First-principles data

* Cd1 Hg4 S5(010) slab (#8), 8.3 Å slab: Stillinger-Weber (force field) surface energy per unit area 0.71 J/m2